DFT results

Calculations on the (11-20) rhombohedral AlBAsSb surface (space group #160) (3.9 Å slab) with r2SCAN yield an electron affinity of 4.02 eV.
Calculations on the (100) tetragonal NbTiO4 surface (space group #119) (7.9 Å slab) with optB86b-vdW+U (remark: doubtful) yield a density of states within about 0.2 eV of the Fermi energy of 0.208 states/eV per atom.
Calculations on the (10-11) rh-In2O3 surface (4.6 Å slab) with SevenNet-0 (machine-learned potential) yield a surface formation energy of 0.96 J/m^2.
With PBEsol, we obtain for monoclinic TiW4 (space group #12) a unit cell dimension a of 12.92 angstrom, a lattice constant b of 4.443 angstrom, a cell parameter along the c axis of 2.745 angstrom, a volumetric mass density of 16.68 g cm⁻³, an average nearest-neighbor distance ⟨d_NN⟩ of 2.705 angstrom and an angle β between the conventional lattice vectors a and c of 98.20 deg.